Computed values

MoF7⁻ (aq), capped octahedral, singlet by ωB97M-V/SMD//B3LYP-D4 with no outer waters -> intrinsic atomic orbital charge on Mo 2.37 e, mean intrinsic atomic orbital charge per F ligand -0.48 e